Calculated properties

HSE06 predicts that C on Zn's site in zinc-blende ZnS (F-43m) (remark: a charge may not be stable) has a lower end of the stable charge-state range of -2 e.
rev-vdW-DF2 predicts that RhCl3 on Al/Rh-terminated RhAl(110) with 4.9 preadsorbed C2H5 per nm² (surface cell area 1.01 nm²) (remark: this method missed its lab check on clean surfaces; an adsorbed state may be short-lived; it may split as it lands) has a shift in adsorption energy vs. the clean surface (positive if weaker) of 1.28 eV.
HSE06 on r²SCAN geometries predicts that heavily cadmium-doped SiGe (F-43m, 1.5×10²¹ dopant atoms/cm³ on 6.25% of the silicon sites) (non-SOC calculation, ordered alloy host at its undoped r2SCAN lattice constants, periodic neutral impurity array) (remark: this method missed its lab check) has an optical hole mass with E_F shifted rigidly in the undoped host bands to give the same hole count of 0.388 m_0 and an unscreened free-carrier plasma energy from rigid emptying of the undoped host's valence bands to the same hole concentration of 3.23 eV.
PBEsol on HSE06 geometries predicts that a carbon-for-oxygen substitution next to a zirconium-for-hafnium substitution in monoclinic hafnium oxide (charge +1, spin 1/2, on the O site with 3 Hf at a mean 2.08 Å, about C1 symmetry, nucleus: O with 3 Hf at 2.04 to 2.10 Å, 2.75 Å from the atom with the most spin) has a ¹⁷O A_iso of -9.47 MHz, a uniaxial hyperfine constant b of the oxygen-17 nucleus (A∥ = a + 2b) of -4.89 MHz, a ¹⁷O quadrupole coupling constant of -0.67 MHz and a ∫(ρ↑ − ρ↓) dV over the atom's Voronoi cell of 0.033 electrons.
r²SCAN gives H interstitial in amorphous In-Sn-Zn-O (In:Sn:Zn = 3:1:2) (averaged over sites) (remark: a learned potential made the glass; not checked against measurements; the RPA puts such levels lower in energy) a charge transition level ε(+1/-1) below the CBM with the -1 state restricted to the hydride of -1.35 eV.
PBEsol on r²SCAN+rVV10 geometries gives a free-standing (001) slab of tetragonal (P42/nmc) Hf0.5Zr0.5O2 with 6 cation layers (Miller indices referred to a 3.6 × 3.6 × 5.2 Å cell, alternating Hf and Zr planes, 4 H2O adsorbed per 26 Å² cell on each surface) (remark: not checked against measurements; it may have no barrier to the lower form; only metastable) an energy with respect to the bulk monoclinic (P21/c) phase and isolated H2O at 0 K of -157.1 meV per cation.
r²SCAN gives an osmium-for-silicon substitution in titanium silicon carbide (P63/mmc) a Bader charge on Os of -1.58 e, a local magnetic moment on Os of 0 Bohr magnetons, a relaxation volume of 6.6 Å³, a shortest Os-Si interatomic distance of 2.70 angstrom and a shortest Os-Ti interatomic distance of 2.76 angstrom.
r²SCAN+rVV10 predicts that a single W adatom on the W/Ru(0001) surface alloy with 25% W in the top layer (remark: not checked against measurements; the added element's arrangement is assumed) has a hopping diffusion barrier E_hop along the lowest-barrier direction of 1.084 eV.
r²SCAN gives a palladium-for-nitrogen substitution in Nb4N3 (I4/mmm) (most stable of the symmetry-inequivalent sites, chemical-potential limits from the pure elements or the onset of spontaneous vacancies, other compounds neglected) (remark: not checked against measurements) a dissolution energy of Pd from bulk Pd (Nb-rich) of 4.32 eV and a dissolution energy of Pd from bulk Pd (N-rich) of 6.49 eV.
r²SCAN molecular dynamics gives one impact of a neutral 25 eV Kr atom on Si(100)-(2×1), with one Cl on each dimer atom (incident along the normal, aimed at a point 0.1 Å from the highest Si atom, on a line that passes 0.75 Å from Cl 1.9 Å above the top and 0.10 Å from Si at the top, slab at 0 K, depths below the host's highest atom, negative above it) (remark: one trajectory, not a mean) a kinetic energy of the projectile at t = 56.4 fs of 6.32 eV, a kinetic energy of the projectile at t = 73.4 fs of 4.69 eV, a kinetic energy of the projectile at t = 122.7 fs of 1.23 eV, a kinetic energy of the projectile at t = 248.4 fs of 0.78 eV, a kinetic energy of the projectile at t = 371.4 fs of 1.11 eV and a kinetic energy of the projectile at t = 449.4 fs of 1.18 eV.
PBEsol ΔSCF on r²SCAN+rVV10 geometries gives a surface Zn atom (bonded to 3 O, and to O of the adsorbate; 0.1 Å above the adsorbate-free surface's top heavy atom) beside reacted acetic acid (split into C2H3O2 (on Zn) and H (on O)) on bare wurtzite ZnO(10-10) (coverage 0.75 per nm²) (remark: other products may be lower) a ΔBE(Zn 2p3/2) vs. the substrate peak of 0.02 eV.
r²SCAN ΔSCF gives the nearest metal to an H on metal at interstitial H (charge -1) in amorphous In-Ga oxide (In:Ga = 3:1) (remark: not checked against measurements; a learned potential made the glass; without the cell's charged background, about 0.2 eV higher per unit of positive charge; some sites may ionize in a larger cell; some sites aren't minima in HSE06; some sites include a lasting rearrangement of the glass; most sites probably have a lower form) an avg. ΔBE(In 3d) (26 In sites, vs. mean In BE of the defect-free film) of -0.21 eV, a lowest In 3d binding energy shift among 26 In sites with respect to the In average in the defect-free film of -0.63 eV, a ΔBE(In 3d) relative to the In mean in the defect-free film (max of 26 In sites) of 0.22 eV, a chemical shift of the In 3d binding energy with respect to its average in the defect-free film, averaged over the 10 In atoms bound to 4 O and 1 H of -0.01 eV and a chemical shift of the In 3d binding energy with respect to its average in the defect-free film, averaged over the 14 In atoms bound to 5 O and 1 H of -0.36 eV.